Calculated properties

- CuIn2PSe2(001) slab (I-4m2): HSE06, as a correction to r2SCAN+rVV10 HSE06 ionization potential of the most stable surface 5.41 eV, E_vac − EC (HSE06) 4.45 eV
- BaSn3S4 (P21/m), (001) surface: HSE06, as a correction to r2SCAN+rVV10 HSE06 ionization potential of the most stable surface 4.62 eV, E_vac − EC (HSE06) 3.54 eV
- BaSb2O4(100) slab (C2/m): HSE06, as a correction to r2SCAN+rVV10 HSE06 ionization potential of the most stable surface 5.98 eV, E_vac − EC (HSE06) 1.85 eV
- SrCa3O4 (R-3m), (01-18) surface: HSE06, as a correction to r2SCAN HSE06 ionization potential of the most stable surface 4.81 eV, E_vac − EC (HSE06) -0.23 eV
- In2SbP (P-4m2), (112) surface: HSE06, as a correction to r2SCAN+rVV10 HSE06 ionization potential of the most stable surface 4.91 eV, E_vac − EC (HSE06) 4.39 eV
- BeGeN2(010) slab (Pna2_1): HSE06, as a correction to r2SCAN+rVV10 HSE06 ionization potential of the most stable surface 6.88 eV, E_vac − EC (HSE06) 1.82 eV